Calculated properties

Q: What does vdW-DF2 give for H2S adsorbate on the clean (111) surface of copper (coverage 1.14 × 10¹⁴ cm⁻², molecular state)?
A: The shortest bond from adsorbate S to surface Cu is 2.75 Å.